Simulation summary

[r²SCAN+rVV10 with HSE06 band edges] C2/m In2Ge2O7(110) on Cmcm InPO4(112): valence band lineup (In2Ge2O7 measured from InPO4) = -0.21 eV, conduction band lineup (In2Ge2O7 measured from InPO4) = -0.86 eV
[r²SCAN+rVV10 with HSE06 band edges] F-43m GaAs(110) on R-3m AgInO2(01-12): valence band lineup (GaAs measured from AgInO2) = 1.60 eV, conduction band lineup (GaAs measured from AgInO2) = 1.29 eV
[r²SCAN+rVV10 with HSE06 band edges] Pna21 ZnGeN2(100) on R-3m B6As(01-12): valence band lineup (ZnGeN2 measured from B6As) = -0.57 eV, conduction band lineup (ZnGeN2 measured from B6As) = -0.70 eV
[r²SCAN+rVV10 with HSE06 band edges] tetragonal InGaP2(100) [zincblende (110)]/cubic Si(110) heterointerface, lattice match 3 (remark: not checked against measurements): valence band lineup (InGaP2 measured from Si) = -0.17 eV, conduction band lineup (InGaP2 measured from Si) = 0.50 eV
[r²SCAN+rVV10 with HSE06 band edges] hexagonal NaO(10-10)/chalcopyrite AgGaTe2(110) heterointerface: valence band lineup (NaO measured from AgGaTe2) = -1.54 eV, conduction band lineup (NaO measured from AgGaTe2) = 1.37 eV
[r²SCAN+rVV10 with HSE06 band edges] P42/mnm SnO2(110) on Pnma Sn2S3(001): valence band lineup (SnO2 measured from Sn2S3) = -2.53 eV, conduction band lineup (SnO2 measured from Sn2S3) = -0.90 eV
[r²SCAN+rVV10 with HSE06 band edges] F-43m AlSb(110) on I-42d CdSnP2(101): valence band lineup (AlSb measured from CdSnP2) = 0.89 eV, conduction band lineup (AlSb measured from CdSnP2) = 1.24 eV
[r²SCAN+rVV10 with HSE06 band edges] I-4 BAsO4(100) on P4/nmm NaMgAs(001): valence band lineup (BAsO4 measured from NaMgAs) = -6.34 eV, conduction band lineup (BAsO4 measured from NaMgAs) = -1.35 eV